gallium phosphide, Re_Ga center, minimum-energy configuration at every charge state by r2SCAN (remark: not checked against measurements) → ΔV_rel (q = -1, EF = EV) -1.8 Å3, charge-state -1 relaxation volume, Fermi level pinned to the conduction band edge 1.3 Å3, ∂E^f/∂ε_biax, (001) plane, tensile ε > 0, q = -1, EF = VBM 11 meV/%, strain derivative of the defect formation energy for uniaxial stress along [110] (tensile strain positive), charge state -1, EF at the VBM, minimum over defect orientations -7 meV/%, formation energy change per unit tensile strain under [110] uniaxial stress, highest value over orientations, q = -1, EF at the valence band maximum 18 meV/%
germanium, Bi_Ge–N_Ge, minimum-energy configuration at every charge state by HSE06 → Ω_rel at q = 0 -8.7 Å3, formation energy sensitivity to equibiaxial tensile strain in the (001) plane for the defect with charge 0, ∂E_form/∂ε 51 meV/%, strain sensitivity of the defect formation energy under [110] uniaxial tensile stress, signed minimum over orientations (q = 0) -38 meV/%, maximum ∂E_form/∂ε over orientations, uniaxial tension along [110] with lateral relaxation, charge state 0 88 meV/%
4H-silicon carbide, As_Si–N_C, minimum-energy configuration at every charge state by DD-r2SCAN (remark: the pair may not be bound; not checked against measurements) → ΔV_rel (q = +2, EF = EV) -0.3 Å3, charge-state +2 relaxation volume, Fermi level pinned to the conduction band edge 0.6 Å3, ∂E^f/∂ε_biax, (001) plane, tensile ε > 0, q = +2, EF = VBM -63 meV/%, strain derivative of the defect formation energy for uniaxial stress along [100] (tensile strain positive), charge state +2, EF at the VBM, minimum over defect orientations -27 meV/%, formation energy change per unit tensile strain under [100] uniaxial stress, highest value over orientations, q = +2, EF at the valence band maximum -22 meV/%
Ta₂AlC (No. 194), F bound to the Al vacancy, F with 2 Al and 2 Ta neighbors by r2SCAN (remark: rough, from a coarse k-mesh) → Ω_rel 0.7 Å3
sapphire (alumina), Ca_Al–Cl_O, minimum-energy configuration at every charge state by r2SCAN (remark: not checked against measurements) → Ω_rel at q = 0 22.4 Å3, formation energy sensitivity to equibiaxial tensile strain in the (001) plane for the defect with charge 0, ∂E_form/∂ε -666 meV/%, strain sensitivity of the defect formation energy under [100] uniaxial tensile stress, signed minimum over orientations (q = 0) -253 meV/%, maximum ∂E_form/∂ε over orientations, uniaxial tension along [100] with lateral relaxation, charge state 0 -209 meV/%
ScAl (No. 221), Cl at a vacancy of Al near Al on Sc's site by r2SCAN (remark: may depend on the cell's size) → point-defect relaxation volume from a 216-site supercell calculation 7.2 Å3, shortest defect–Al distance 2.44 Å, QTAIM charge of the Cl defect atom -1.15 e
monoclinic zirconia (No. 14), Ti_Zr–Fᵢ, minimum-energy configuration at every charge state by r2SCAN (remark: not checked against measurements) → ΔV_rel (q = -1, EF = EV) -2.2 Å3, charge-state -1 relaxation volume, Fermi level pinned to the conduction band edge -2.3 Å3, ∂E^f/∂ε_biax, (001) plane, tensile ε > 0, q = -1, EF = VBM 101 meV/%, formation energy change per unit tensile strain under [100] uniaxial stress, q = -1, EF at the valence band maximum 30 meV/%
Al3Ti (I4/mmm), interstitial N next to a vacancy of Al, vacancy on the 4d Al site, D022 structure by r2SCAN → point-defect relaxation volume from a 256-site supercell calculation 1.8 Å3, shortest defect–Al distance 1.94 Å, distance from the N defect atom to the center of the vacant site 2.32 Å, QTAIM charge of the N defect atom -2.38 e
bromellite (beryllium oxide), F_O–V_O, minimum-energy configuration at every charge state by HSE06 (remark: not checked against measurements) → Ω_rel at q = 0 1.7 Å3, formation energy sensitivity to equibiaxial tensile strain in the (001) plane for the defect with charge 0, ∂E_form/∂ε -66 meV/%, strain sensitivity of the defect formation energy under [100] uniaxial tensile stress, signed minimum over orientations (q = 0) -69 meV/%, maximum ∂E_form/∂ε over orientations, uniaxial tension along [100] with lateral relaxation, charge state 0 39 meV/%
monoclinic HfO2 (P21/c), interstitial Ni, in its lowest form at each charge by r2SCAN (remark: not checked against measurements) → ΔV_rel (q = +2, EF = EV) 6.0 Å3, charge-state +2 relaxation volume, Fermi level pinned to the conduction band edge 7.7 Å3, ∂E^f/∂ε_biax, (001) plane, tensile ε > 0, q = +2, EF = VBM -137 meV/%, formation energy change per unit tensile strain under [100] uniaxial stress, q = +2, EF at the valence band maximum -54 meV/%
Al₂Ti (No. 65), Nᵢ–V_Al, Al(4j) vacancy, axes chosen with b > a by r2SCAN → point-defect relaxation volume from a 216-site supercell calculation 0.4 Å3, shortest defect–Al distance 1.94 Å, distance from the N defect atom to the center of the vacant site 2.12 Å, QTAIM charge of the N defect atom -2.22 e
gallium nitride, Ir_Ga center, minimum-energy configuration at every charge state by r2SCAN (remark: not checked against measurements) → ΔV_rel (q = +1, EF = EV) 4.4 Å3, charge-state +1 relaxation volume, Fermi level pinned to the conduction band edge 10.1 Å3, ∂E^f/∂ε_biax, (001) plane, tensile ε > 0, q = +1, EF = VBM -162 meV/%, strain derivative of the defect formation energy for uniaxial stress along [100] (tensile strain positive), charge state +1, EF at the VBM, minimum over defect orientations -75 meV/%, formation energy change per unit tensile strain under [100] uniaxial stress, highest value over orientations, q = +1, EF at the valence band maximum -14 meV/%
zirconium disilicide (No. 63), P diffusing interstitially, equilibrium configuration P replacing Si (host Si ejected), highest transition state on the [100] path, P with 5 Si and 2 Zr nearest neighbours by r2SCAN (remark: rough, from a coarse k-mesh) → Ω_rel 19.4 Å3
Nb4N3 (I4/mmm), H trapped at a vacancy of N, the lowest of the inequivalent N sites, H next to 6 Nb by r2SCAN (remark: rough, from a coarse k-mesh) → Ω_rel -1.4 Å3
α-quartz silica, Sn_Si–Oᵢ, minimum-energy configuration at every charge state by r2SCAN (remark: not checked against measurements) → Ω_rel at q = 0 26.2 Å3, formation energy sensitivity to equibiaxial tensile strain in the (001) plane for the defect with charge 0, ∂E_form/∂ε -79 meV/%, strain sensitivity of the defect formation energy under [100] uniaxial tensile stress, signed minimum over orientations (q = 0) -51 meV/%, maximum ∂E_form/∂ε over orientations, uniaxial tension along [100] with lateral relaxation, charge state 0 -21 meV/%
zirconium silicate (No. 141), Ruᵢ center, most stable configuration on the diffusion path by r2SCAN (remark: a rival form or path lies close; not checked against measurements) → ΔV_rel (q = +1, EF = EV) 9.6 Å3, charge-state +1 relaxation volume, Fermi level pinned to the conduction band edge 14.1 Å3
molybdenum disilicide (No. 139), F diffusing interstitially, F surrounded by 2 Si and 2 Mo at the rate-determining saddle point for three-dimensional diffusion by r2SCAN (remark: rough, from a coarse k-mesh) → Ω_rel 15.3 Å3
zinc-blende SiGe (F-43m), W on Si's site, an ordered alloy, in its lowest form at each charge by DD-r2SCAN (remark: the same atoms are lower as another defect; the spin is unsure; not checked against measurements) → ΔV_rel (q = -1, EF = EV) 6.6 Å3, charge-state -1 relaxation volume, Fermi level pinned to the conduction band edge 9.2 Å3, minimum dE_f/dε over defect orientations for biaxial tensile strain in the (001) plane, q = -1, EF at the VBM -59 meV/%, maximum dE_f/dε over defect orientations for biaxial tensile strain in the (001) plane, q = -1, EF at the VBM -20 meV/%, strain derivative of the defect formation energy for uniaxial stress along [110] (tensile strain positive), charge state -1, EF at the VBM, minimum over defect orientations -28 meV/%, formation energy change per unit tensile strain under [110] uniaxial stress, highest value over orientations, q = -1, EF at the valence band maximum -10 meV/%
diamond cubic Si (Fd-3m), S on Si's site next to a vacancy of Si, in its lowest form at each charge by DD-r2SCAN → ΔV_rel (q = -1, EF = EV) -18.1 Å3, charge-state -1 relaxation volume, Fermi level pinned to the conduction band edge -15.4 Å3, minimum dE_f/dε over defect orientations for biaxial tensile strain in the (001) plane, q = -1, EF at the VBM 113 meV/%, maximum dE_f/dε over defect orientations for biaxial tensile strain in the (001) plane, q = -1, EF at the VBM 198 meV/%, strain derivative of the defect formation energy for uniaxial stress along [110] (tensile strain positive), charge state -1, EF at the VBM, minimum over defect orientations 18 meV/%, formation energy change per unit tensile strain under [110] uniaxial stress, highest value over orientations, q = -1, EF at the valence band maximum 167 meV/%
ordered Hf₀.₅Zr₀.₅O₂ (No. 7), La_Hf–La_Zr, ordered alloy, ground-state structure in each charge state by HSE06 (remark: the pair may not be bound; not checked against measurements) → ΔV_rel (q = -2, EF = EV) 29.2 Å3, charge-state -2 relaxation volume, Fermi level pinned to the conduction band edge 25.7 Å3, ∂E^f/∂ε_biax, (001) plane, tensile ε > 0, q = -2, EF = VBM -494 meV/%, formation energy change per unit tensile strain under [100] uniaxial stress, q = -2, EF at the valence band maximum -110 meV/%
cubic indium oxide, N_O–Ti_In, minimum-energy configuration at every charge state by HSE06 (remark: an unsure charge correction; not checked against measurements) → ΔV_rel (q = +3, EF = EV) 3.7 Å3, charge-state +3 relaxation volume, Fermi level pinned to the conduction band edge 21.5 Å3
nickel (No. 225), Iᵢ center, ferromagnetic, a further low-energy configuration, I takes over an Ni site and displaces the original Ni atom, I surrounded by 12 Ni, host Ni pushed off the lattice sites, 0.36 Å from the nearest ideal Ni position by RPBE (remark: rough, from a coarse k-mesh) → Ω_rel 32.8 Å3
α-quartz GeO2 (P3121), Al on Ge's site next to Y on Ge's site, in its lowest form at each charge by HSE06 (remark: not checked against measurements) → Ω_rel at q = 0 14.8 Å3, formation energy sensitivity to equibiaxial tensile strain in the (001) plane for the defect with charge 0, ∂E_form/∂ε -119 meV/%, strain sensitivity of the defect formation energy under [100] uniaxial tensile stress, signed minimum over orientations (q = 0) -108 meV/%, maximum ∂E_form/∂ε over orientations, uniaxial tension along [100] with lateral relaxation, charge state 0 20 meV/%
wurtzite AlN (P63mc), Zr on Al's site next to Zr on Al's site, in its lowest form at each charge by DD-r2SCAN (remark: the spin is unsure; not checked against measurements) → Ω_rel at q = 0 18.3 Å3, formation energy sensitivity to equibiaxial tensile strain in the (001) plane for the defect with charge 0, ∂E_form/∂ε -577 meV/%, strain sensitivity of the defect formation energy under [100] uniaxial tensile stress, signed minimum over orientations (q = 0) -207 meV/%, maximum ∂E_form/∂ε over orientations, uniaxial tension along [100] with lateral relaxation, charge state 0 -204 meV/%